First-principles data

r²SCAN+rVV10 gives BiSbSe4 (No. 12) a calculated VBM–CBM gap of 0.99 eV.